crystal & symmetry & system & experimental value & theory & remark & calculated band gap [eV] \\
\hline
tetragonal CsZnTlF$_4$ & I4mm & uniaxially strained by +1% along [001] & - & r2SCAN meta-GGA & - & 4.6 \\
trigonal CdZn$_2$Se$_3$ & P31m & - & - & r2SCAN+D3(BJ) & - & 1.5 \\
cubic ScNbW$_4$ & F$\bar{4}$3m & in the unit cell of ScZrW$_4$ & - & HSE06 hybrid DFT & - & 0.0 \\
ε-TiO & - & - & - & BLYP & - & 0.0 \\
rhombohedral CuGeSbTe & R3m & +1.2% shear deformation between [0001] and [11$\bar{2}$0] & - & r2SCAN meta-GGA & - & 0.0 \\
trigonal CsRbTeF$_6$ & P3 & (0001) plane strained biaxially by +1% & - & HSE06 hybrid DFT & - & 6.3 \\
trigonal TiTaNb & P3m1 & - & - & PBEsol+DMFT & - & 0.0 \\
tetragonal La$_2$Sc$_2$Ge$_2$N & I4/mmm & - & - & HSE06 hybrid DFT & - & 0.0 \\
rhombohedral YCuAu$_4$ & R3m & - & - & HSE06 hybrid DFT & - & 0.0 \\
wurtzite BP & - & - & BP (phase not stated): band gap = 2.1 eV (approximate value) & M06-HF & - & 5.4 \\
orthorhombic YAl$_3$Si$_2$O$_{10}$ & Pnn2 & - & - & r2SCAN meta-GGA & - & 5.3 \\
In2GaBi3 & I-4m2 & - & - & HSEsol & - & 0.0 \\
monoclinic NiAl$_3$ & C2/m & uniaxial strain ∥ [100]: +2%, transverse dimensions constant & unstrained NiAl3 (Pnma): band gap = 0 eV (metallic, no gap) & HSE06 hybrid DFT & doubtful: it relaxed to a cell whose proportions differ from the given one's by over 8% & 0.0 \\
monoclinic SrYScTe$_4$ & P2/m & - & - & WC & - & 0.5 \\
trigonal Cu$_2$Ga$_2$S$_5$ & P$\bar{3}$m1 & - & - & HSE06 hybrid DFT & - & 0.0 \\
Sr6STeSe4 & C2/m, No. 12 & - & - & HSEsol & - & 2.8 \\